Simulation summary

compound	symmetry	system	method	remark	specific surface energy [J m-2]	lab value
Ca2IrZn6	P-3m1	(0001) surface, 11.9 Å film	LDA	doubtful: it includes the strain energy of another functional's geometry	1.5	-
Y5IrZn4	P4/mmm	(110) surface, 4.9 Å film	HSE12	doubtful: it includes the strain energy of another functional's geometry	1.2	-
Hf$_3$CoGe$_2$ (hafnium cobalt germanide)	Pnma, no. 62	(001) slab, 10.3 Å film	HSE06	doubtful: it includes the strain energy of another functional's geometry	1.9	-
TiRu3Al2	P4/mmm	(110) surface, 8.5 Å film	GAM	doubtful: it includes the strain energy of another functional's geometry	2.7	-
SrCaMgAsSb	Cmc2$_1$, no. 36	(110) slab, 8.7 Å film	PBEsol	-	0.9	-
intermetallic AgCu$_2$	P3$_1$12, no. 151	(0001) slab, 13.0 Å film	HSEsol	doubtful: it includes the strain energy of another functional's geometry	1.2	-
orthorhombic tungsten phosphide	-	(110) slab, 4.2 Å film	r²SCAN	-	2.1	-
intermetallic Co$_3$NiCu$_2$	P-6m2, no. 187	(11-20) slab, 4.9 Å film	HISS	doubtful: it includes the strain energy of another functional's geometry	1.2	-
A15 molybdenum	-	(001) slab, 5.6 Å film	MS0	doubtful: it includes the strain energy of another functional's geometry	3.2	Mo (Im-3m): mean surface energy 1.96 J/m² (solid-vapor, at the melting point)
MgNb$_2$S$_4$ (magnesium niobium sulfide)	Pnnm, no. 58	(001) slab, 6.7 Å film	r2SCAN+rVV10	-	1.7	-
intermetallic Nb$_3$WMo$_6$	P2$_1$/m, no. 11	(010) slab, 9.0 Å film	HSE03	doubtful: it includes the strain energy of another functional's geometry	3.0	-
FrAsH	C2/m	(010) surface, 8.6 Å film	r²SCAN	-	0.4	-
intermetallic Ag$_5$Al$_3$	C2/m, no. 12	(100) slab, 4.6 Å film	PET-OMat-S (machine-learned potential)	-	0.8	-
ordered Mg$_{0.2}$Hg$_{0.8}$Se	I-4m2, no. 119	(100) slab, 6.5 Å film	r²SCAN	-	0.3	-
intermetallic CoPt$_3$Ni$_2$	C2/m, no. 12	(100) slab, 12.9 Å film	rev-vdW-DF2	doubtful: it includes the strain energy of another functional's geometry	1.9	-
(100) tetragonal URu₂Si₂ surface	I4/mmm, no. 139	d_slab = 6.2 Å	r²SCAN	not the ground state	2.4	-
intermetallic CrIr	Cmmm, no. 65	(100) slab, 8.6 Å film	PBEsol	-	3.3	-
intermetallic Ba$_2$Pt$_2$Al	R-3m, no. 166	(10-11) slab, 15.0 Å film	r²SCAN	doubtful: the cells may differ in a second way, such as a distortion that only some of them made, so their differences needn't come from the stated change	0.8	-
intermetallic RuIr$_3$Co	C2/m, no. 12	(001) slab, 10.1 Å film	r²SCAN	doubtful	3.0	-
intermetallic CaMg$_5$Cu$_2$	Immm, no. 71	(010) slab, 8.2 Å film	PET-MAD-S 1.6 (machine-learned potential)	-	0.8	-
intermetallic LaYAgZn	F-43m, no. 216	(110) slab, 10.3 Å film	MACE-MPA-0 (machine-learned potential)	-	0.8	-
Cs$_2$SiH$_6$	P-3m1, no. 164	(11-20) slab, 8.6 Å film	r²SCAN	-	0.4	-
Hf$_3$N (hafnium nitride)	R-3c, no. 167	(10-10) slab, 8.0 Å film	HSE12s	doubtful: it includes the strain energy of another functional's geometry	2.3	-
intermetallic Ca$_3$Ni$_4$In$_4$	I-43m, no. 217	(001) slab, 7.7 Å film	LDA	doubtful: it includes the strain energy of another functional's geometry	1.3	-